Compound, Space group, System, Method, Remark, Result
Al3AsPSb, C2221, "neutral Sb(P) center, vs. pure elements, 24 atoms/cell", GGA-PBEsol, doubtful: it relaxed to a cell whose proportions differ from the given one's by over 8%, defect formation energy 1.22 eV
NbS2, P-6m2, "As substituting for S (site 3 of 4), 1 in 24", HSE06+D3(BJ), "doubtful: the cells may differ in a second way, such as a distortion that only some of them made, so their differences needn't come from the stated change", N(E) within ~0.4 eV of E_F 0.552 states/eV per atom
Ti4TaGe3, C2/c, "As substituting for Ge (next to 2 Ge and 8 Ti), 1 in 12", r2SCAN meta-GGA, -, substitution energy E_sub -0.43 eV
Cu5Zn6, Immm, "neutral Zn(Cu) center (site 2 of 3), 33-atom simulation cell", vdW-DF3-opt1, -, N(E) within ~0.4 eV of E_F 0.267 states/eV per atom